{"formula": "bare MgO(100)", "case": "surface Mg atom (bonded to 3 O, and to C of the adsorbate; 0.5 Å above the adsorbate-free surface's top heavy atom) beside the adsorbed product of the step AlMe3 → AlMe2* + Me*, coverage 0.71 per nm²", "xc": "PBEsol ΔSCF on r2SCAN+rVV10 geometries", "remark": "its lab check passed, but had no case like this; its calibration, in a metal, may not carry over; the product may have lower forms", "binding energy E_b of the magnesium 2p3/2 level with respect to the vacuum level of the surface without adsorbates (calibrated to one measured line) [eV]": 52.90}